The (100) surface of TaPd2 (space group Immm) (7.1 Å film) was studied in r²SCAN+SOC (remark: doubtful: it includes the strain energy of another functional's geometry), where its surface formation energy equals 2.36 J m⁻².
Within optPBE-vdW, a (10-10)-oriented Ge₂Ni₆Si surface (space group P-62m) (11.1 Å film) (remark: doubtful: it includes the strain energy of another functional's geometry) is found to have a surface formation energy of 1.66 J m⁻².
Within HSE06, a (101)-oriented AsBaHMg surface (space group P4/nmm) (11.9 Å film) is found to have a surface formation energy of 0.67 J m⁻².
Within HSE06, a (001)-oriented AlPdY surface (space group Pnma) (3.8 Å film) (remark: doubtful: it includes the strain energy of another functional's geometry) is found to have a surface formation energy of 1.31 J m⁻².
Within PET-MAD-S 1.6 (machine-learned potential), the (101) surface of Sr2SbBr (space group I41/amd) (5.8 Å film) is found to have a surface formation energy of 0.37 J m⁻².
Within GGA-PBEsol, a (110)-oriented Pd₂Pt₃ surface (space group I4/mmm) (3.9 Å film) is found to have a surface formation energy of 2.16 J m⁻².
Within LDA, the (110) surface of TiVRuSn (space group F-43m) (4.4 Å film) (remark: doubtful: it includes the strain energy of another functional's geometry) is found to have a surface formation energy of 1.98 J m⁻².
Within rev-vdW-DF2, a (11-20)-oriented ordered Hf₀.₇₅Ti₀.₂₅P surface (space group P3m1) (3.6 Å film) (remark: doubtful: it includes the strain energy of another functional's geometry) is found to have a surface formation energy of 1.58 J m⁻².
Within optB88-vdW, a (101)-oriented Fe₅Ir surface (space group P4/mmm) (10.7 Å film) (remark: doubtful: it includes the strain energy of another functional's geometry) is found to have a surface formation energy of 2.96 J m⁻².
a (010)-oriented Ca₃Pd₄Sn₂ surface (space group C2/m) (9.0 Å film) was studied in HSE06 (remark: doubtful: it includes the strain energy of another functional's geometry), where its surface formation energy equals 1.01 J m⁻².
Within HSE06, a (110)-oriented Ca₅Mg₄Y surface (space group P4/mmm) (10.9 Å film) (remark: doubtful: it includes the strain energy of another functional's geometry) is found to have a surface formation energy of 0.56 J m⁻².
Within HSE06, the (001) surface of Al5S8 (space group F-43m) (9.8 Å film) (remark: doubtful: it includes the strain energy of another functional's geometry) is found to have a surface formation energy of 0.08 J m⁻².